DFT results

* clean W(110), surface W atom (bonded to 10 W, and to O and C of the adsorbate; level with the adsorbate-free surface's top heavy atom; one of 3 alike) beside the adsorbed product of the step Mo(CO)6 → Mo(CO)5* + CO*, adsorption density 0.88 nm⁻²: r2SCAN+rVV10 (remark: the product may have lower forms) smallest bond length d(W–W) 2.68 Å, maximum W–W bond length 3.40 Å, d(W–O_ads) 2.11 Å, d(W–C_ads) 2.19 Å